SevenNet-l3i5 (machine-learned potential) gives Pb2Zr3O8 (C2/m) a volume of 16.5 Å³ per atom.
DFT (r2SCAN) predicts that Bi8Te3 (R-3m) has a volume of 36.2 Å³ per atom.